DFT results

With PBEsol+DMFT, we obtain for tetragonal lithium molybdenum telluride (Li2MoTe4) (I-42m) (3 GPa) a largest lasting moment of a d shell in the paramagnet of 0.048 μB, a largest instantaneous moment of a d shell of 1.781 μB and a mass enhancement of the quasiparticles of 1.039.

Calculations on cubic W-Rh compound WRh3 (Pm-3m) with HSE (remark: without LO-TO splitting) yield a top optical phonon of 226 cm-1.

Calculations on Al8PAs5Sb2 (R3m) (+1% biaxial strain in the (11-20) plane) with HSE yield a lattice constant c of 80.94 Å, a density of 3.676 g/cm³, a mean distance to the nearest neighbour of 2.480 Å, a shortest distance from As to its first shell of neighbours of 2.473 Å, a longest distance from As to its first shell of neighbours of 2.504 Å and a strain normal to the (11-20) plane of -0.557 %.

With r2SCAN+D3(BJ), we obtain for orthorhombic HfNb6C2N5 (Imm2) (16 GPa) a density of states within about 0.4 eV of the Fermi level of 0.380 states/eV per atom.

Calculations on rhombohedral B3Al5Sb7As (R3m) with HSE yield a theoretical band gap of 0.34 eV.

Calculations on hexagonal Mg-Y-Cu compound MgYCu2 (P63/mmc) (5 GPa) with LAK yield a density of states within about 0.2 eV of the Fermi level of 0.678 states/eV per atom.

Calculations on monoclinic chromium palladium oxide (CrPd2O6) (C2/m) (NSP calculation) with LDA+U (remark: doubtful: it includes the strain energy of another functional's geometry) yield an energy relative to the ferromagnetic start of 1410 meV per Cr atom.

Calculations on tetragonal Ti-Rh-Ni compound Ti3Rh4Ni (P4/mmm) with PET-OMat-S (machine-learned potential) yield an elastic constant C44 of 69.77 GPa, a Poisson's ratio (Hill average) of 0.363, a longitudinal speed of sound in a polycrystal of 5.444 km/s, a transverse speed of sound in a polycrystal of 2.527 km/s and an elastic Debye temperature of 348.9 K.

Calculations on rhombohedral KNaBeGeCl6 (R3) (+2% (0001) biaxial strain) with DD-r2SCANH yield a theoretical smallest direct gap of 7.188 eV.

Calculations on tetragonal iron indium silicide (Fe2InSi) (P4/mmm) (alternating spin-up and spin-down (100) planes) with HSE yield a density of states within about 0.4 eV of the Fermi level of 0.323 states/eV per atom and a largest spin moment on one atom of 2.092 μB.

Calculations on tetragonal platinum selenide (Pt4Se) (P-421c) with DFT-LDA (remark: doubtful: it includes the strain energy of another functional's geometry) yield an energy of formation of 0.24 eV/atom.

Calculations on K2NiF4-type Ca2SiO4 (I4/mmm) (at 8 GPa) with HSE yield a theoretical band gap of 6.12 eV.